DFT results

ωB97M-V/SMD//B3LYP-D4 run on Si-N bond scission by aqueous HF in Si(NH2)2F-NHSiH3 (a model cluster for Si3N4), 2 extra explicit H2O, [etchant] = 1 M, associative pathway (remark: this method missed its lab check; the vibrations don't confirm a saddle) finished: ΔE_elec of TS5 (Si-N bond rupture) relative to infinitely separated reactants = -109.0 kJ mol⁻¹